DFT results

Task: estimate the r2SCAN+rVV10 result for HgThSe2 [R-3m].
Answer: magnetic moment 0.0 μ_B/atom

Task: estimate the r2SCAN+U+rVV10 result for MnTiCl4 [P2/m] (remark: the magnetic order is undecided).
Answer: largest atomic magnetic moment 4.48 Bohr magnetons, volume magnetization μ_0M 0.00 T and ferromagnetic stabilization energy relative to the lowest competing magnetic order -18 meV per magnetic atom